- SiC (F-43m), under (110)[001] shear, all other stress components relaxed: RPBE true stress in shear at 21% strain 45.0 GPa, true stress in shear at 24.5% strain 49.1 GPa, true stress in shear at 25.4% strain 49.0 GPa, true stress in shear at 26.2% strain 49.2 GPa, true stress in shear at 26.7% strain 48.5 GPa, true stress in shear at 27.1% strain 48.1 GPa
- Al₃Zr (I4/mmm), DO₂₃, (010) plane sheared in [100], with full relaxation of the other stresses: r2SCAN true stress in shear at 21% strain 17.3 GPa, true stress in shear at 24.5% strain 18.0 GPa, true stress in shear at 28% strain 18.1 GPa, true stress in shear at 29.8% strain 17.8 GPa, true stress in shear at 31.5% strain 16.8 GPa